{"formula": "Li2Fe3SbO8", "sg": "No. 9", "xc": "r2SCAN", "magnetic moment per atom [μB/atom]": 0.00}
{"formula": "HgCoMn4O8", "sg": "No. 216", "xc": "PBE+U", "largest atomic spin magnetic moment [μB]": 4.080}
{"formula": "SrPbZr2O6", "sg": "No. 25", "case": "+0.8% biaxial strain in the (010) plane", "xc": "PBEsol", "remark": "doubtful", "electron effective mass m* [m_e]": 1.29}
{"formula": "MnFe4Co3", "sg": "No. 6", "case": "-1% uniaxial strain along [001]", "xc": "PBEsol", "a-axis length [angstrom]": 4.866, "b-axis lattice constant [angstrom]": 3.983, "c [angstrom]": 4.823, "density [g/cm3]": 8.568, "mean NN distance [angstrom]": 2.408, "shortest Mn–neighbor distance in the first coordination shell [angstrom]": 2.405}